compound  space group  case  theory  remark  result  expt.
BF<sub>4</sub>InS  F-43m, cubic  -  DFT (PBE)  -  atomic volume 13.5 Å^3/atom  -
HfN<sub>2</sub>OSi  Cm, monoclinic  -  DFT-LDA  -  CBM effective mass 0.98 m_0  -
CsCl-type AlNi  -  -  DFT (PBEsol)  -  incompressibility 174 GPa  bulk modulus 166 GPa
Mo<sub>3</sub>NbS<sub>4</sub>Se<sub>4</sub>  P3m1, trigonal  -  PBE+D3(BJ)  -  ΔE<sub>f</sub> -0.88 eV per atom  -
MnOTeZn  P3m1, trigonal  -  CHGNet 0.3.0 (machine-learned potential)  doubtful: it relaxed to a cell whose proportions differ from the given one's by over 8%  atomic volume 20.6 Å^3/atom  -
Al<sub>2</sub>CoIr  P4/mmm, tetragonal  -  SevenNet-0 (machine-learned potential)  without LO-TO splitting  ω<sub>max</sub>(Γ) 382 1/cm  -
ordered Cd<sub>0.75</sub>Zn<sub>0.25</sub>Te  P-43m, cubic  -  DFT (PBE)  -  calculated density 5.487 g/cm3; avg. NN distance r<sub>NN</sub> 2.763 Å; a-axis lattice constant 6.513 Å; average distance from the Te site to its 4 nearest neighbors 2.822 Å  -
cadmoselite (CdSe)  -  uniaxial [0001] strain of +3%, laterally clamped  LAK  -  calculated minimum direct band gap 1.112 eV  unstrained CdSe (hexagonal, P63mc): band gap 1.7 eV
InGa2Al5N8  P-42m  -  PET-OMat-S (machine-learned potential)  -  ΔE<sub>f</sub> -1.00 eV per atom  -
Ge<sub>3</sub>Sb<sub>2</sub>Se<sub>3</sub>Te<sub>3</sub>  C2/m, monoclinic  -  DFT (PBE)  -  ΔE<sub>f</sub> -0.09 eV per atom  -
Ir2Pt2GeSi3  Pm  -  PET-OMAD-S (machine-learned potential)  -  ΔE<sub>f</sub> -0.69 eV per atom  -
BaBiFeO<sub>6</sub>Sr  F-43m, cubic  [110] axis strained uniaxially by +1%  r2SCAN meta-GGA  not the ground state  total magnetic moment per atom 0.30 μB/atom  -